{"compound": "K2NaP", "space_group": "P63/mmc", "method": "DFT-HSE06", "atomic volume [Å³/atom]": 30.5}
{"compound": "ZrNiAs", "space_group": "Cmcm", "method": "vdW-DF-cx", "DOS within ~0.2 eV of E_F [states/eV per atom]": 0.793}
{"compound": "TiNiCu2", "space_group": "P21/m", "method": "DFT-PBEsol", "polycrystalline transverse sound velocity [km/s]": 2.501, "Debye temperature from elastic constants [K]": 364.4}
{"compound": "Cs3KAg2P2", "space_group": "Pm", "method": "DFT-r2SCAN", "bulk modulus [GPa]": 20}
{"compound": "ordered Hg0.5Cd0.5S", "space_group": "R3m", "method": "DFT-PBEsol", "enthalpy of formation [eV per atom]": -0.40}
{"compound": "CoIr2In3", "space_group": "P-3m1", "method": "PBEsol+DMFT", "calculated energy band gap [eV]": 0.00}
{"compound": "LiC2N3", "space_group": "Cmcm", "method": "HSE06+D3(BJ)", "remark": "doubtful", "electron effective mass [m_e]": 0.97}
{"compound": "In8As3Sb5", "space_group": "C222", "method": "DFT-HSE06", "calculated energy band gap [eV]": 0.00}
{"compound": "vanadium nickel silicide (VNiSi)", "space_group": "Pnma", "method": "DFT-r2SCAN", "Debye temperature from elastic constants [K]": 576.6}
{"compound": "silicon(IV) sulfide", "space_group": "Pa-3", "method": "r²SCAN+D4", "total energy with respect to the P6322 structure [meV atom⁻¹]": 214.5}
{"compound": "CdAsP", "space_group": "C2", "system": "at 1 GPa", "method": "DFT-PBEsol", "DOS within ~0.2 eV of E_F [states/eV per atom]": 0.313}
{"compound": "RuNiAl2", "space_group": "P4/mmm", "method": "DFT-r2SCAN", "wavenumber of the lowest-lying optical phonon at the Brillouin zone centre (negative if imaginary) [cm-1]": 169.7}